{"compound": "beta-AlH3", "system": "at 600 kelvin", "method": "r2SCAN", "cubic-to-harmonic force ratio in percent at classical thermal displacements": 26, "percentage contribution of four-phonon processes to the scattering of heat-carrying phonons": 11, "coherence contribution to lattice thermal conductivity in percent": 5}
{"compound": "Ba3Te2O9", "space_group": "R-3c", "system": "at 300 K", "method": "r2SCAN", "cubic-to-harmonic force ratio in percent at classical thermal displacements": 15, "percentage contribution of four-phonon processes to the scattering of heat-carrying phonons": 13, "coherence contribution to lattice thermal conductivity in percent": 31}
{"compound": "ZnCoF6", "space_group": "R-3", "system": "at 600 K", "method": "r2SCAN+U", "cubic-to-harmonic force ratio in percent at classical thermal displacements": 25, "percentage contribution of four-phonon processes to the scattering of heat-carrying phonons": 18, "coherence contribution to lattice thermal conductivity in percent": 17}
{"compound": "KYS2", "space_group": "R-3m", "system": "at 300 K", "method": "r2SCAN+rVV10", "cubic-to-harmonic force ratio in percent at classical thermal displacements": 19, "percentage contribution of four-phonon processes to the scattering of heat-carrying phonons": 8, "coherence contribution to lattice thermal conductivity in percent": 1}